tetragonal Hg₂ZnSTe₂ (I-4m2, tetragonal), Cl atom occupying a S lattice site, site fraction 1/5; r2SCAN+D4 (remark: doubtful); substitution energy: -0.15 eV
orthorhombic SrSnO₃ (strontium tin oxide) (Imma, orthorhombic), Ir atom occupying a Sr lattice site, site fraction 1/8; MS-B86bl (remark: doubtful: it includes the strain energy of another functional's geometry); substitution energy: 10.91 eV
A15 V₃Pd, Co atom occupying a vanadium lattice site, site fraction 1/24; PBEsol; substitution energy: 0.18 eV
trigonal Zr₆AuBi₂ (P31m, trigonal), Nb atom occupying a Zr lattice site (11-fold site), site fraction 1/18; WC (remark: doubtful: it includes the strain energy of another functional's geometry); substitution energy: 1.21 eV
orthorhombic Zr₂Ni₂GeSb (Fdd2, orthorhombic), Hf atom occupying a Zr lattice site, site fraction 1/8; HSE06; substitution energy: 0.26 eV
rhombohedral Sc₇CoCl₁₂ (R-3, rhombohedral), Zr atom occupying a Sc lattice site (next to 5 Cl and 1 Co), site fraction 1/14; vdW-DF2 (remark: doubtful: it includes the strain energy of another functional's geometry); substitution energy: 0.95 eV
trigonal Sc₃ZrGe₂C₂ (P3m1, trigonal), Ti atom occupying a Zr lattice site, site fraction 1/4; SevenNet-l3i5 (machine-learned potential); substitution energy: 0.10 eV
cubic AgCu₄Bi (F-43m, cubic), Ni atom occupying a Cu lattice site, site fraction 1/16; PBEsol; substitution energy: 0.13 eV
ZnWO4 (P2/c), Zr substituting for W, 1 in 8; r2SCAN+D3(BJ)-ATM (remark: doubtful: it includes the strain energy of another functional's geometry); substitution energy: 1.52 eV
monoclinic Ga₅AlN₅As (Cm, monoclinic), C atom occupying a N lattice site (site 3 of 5), site fraction 1/15; PBEsol (remark: doubtful); substitution energy: 1.59 eV
monoclinic Sn₂Ge₂Se₃Te (Pm, monoclinic), I atom occupying a Te lattice site (3-fold site), site fraction 1/4; rVV10; substitution energy: -0.11 eV
trigonal Sc₆RhAs₂ (P31m, trigonal), Ti atom occupying a Sc lattice site (12-fold site), site fraction 1/18; AM05 (remark: doubtful: it includes the strain energy of another functional's geometry); substitution energy: 0.19 eV